Q: What does PET-OMat-S (machine-learned potential) give for orthorhombic MnAg3Pt5 (space group Imm2, No. 44)?
A: The mean atomic volume is 16 Å^3/atom.